Computed values

According to rev-vdW-DF2, MoCl adsorbed on tetragonal MoSi2(110) with mixed Mo/Si termination has a net Bader charge on the adsorbate of -0.13 e, a work function change on adsorption (one adsorbate per 1.25 nm²) of 0.65 eV and a highest harmonic wavenumber of the adsorbate of 383 cm-1.